{"compound": "Ge(100)-(2×1), with one Cl on each dimer atom", "system": "recoil ejection of GeCl from the surface, kick 50° from the outward normal at a random open azimuth to the group GeCl as a whole, which has 3 Ge-Ge bonds to the surface and whose Ge lies 2.03 Å below the highest atom, 1.28 nm² cell at 0 K, one trajectory after a recoil of 10.4 eV", "method": "r2SCAN molecular dynamics", "upward displacement of the GeCl after 19.91 fs [Å]": 0.54, "upward displacement of the GeCl after 40.08 fs [Å]": 1.03, "upward displacement of the GeCl after 61.48 fs [Å]": 1.52, "upward displacement of the GeCl after 84.84 fs [Å]": 2.05, "upward displacement of the GeCl after 106.15 fs [Å]": 2.55, "upward displacement of the GeCl after 126.77 fs [Å]": 3.02}
{"compound": "Si₀.₅Ge₀.₅(100) (2×1), H-capped on every dimer atom, with 4.9 nm⁻² of the H exchanged for Cl", "system": "recoil ejection of GeCl from the surface, kick along the outward normal to the group GeCl as a whole, which has 2 Ge-Si and 1 Ge-Ge bonds to the surface and whose Ge lies 2.10 Å below the highest atom, 1.22 nm² cell at 0 K, one trajectory after a recoil of 7.221 eV", "method": "r2SCAN molecular dynamics", "upward displacement of the GeCl after 16.19 fs [Å]": 0.57, "upward displacement of the GeCl after 31.59 fs [Å]": 1.04, "upward displacement of the GeCl after 51.39 fs [Å]": 1.54, "upward displacement of the GeCl after 75.59 fs [Å]": 2.03, "upward displacement of the GeCl after 104.19 fs [Å]": 2.52, "upward displacement of the GeCl after 139.39 fs [Å]": 3.01}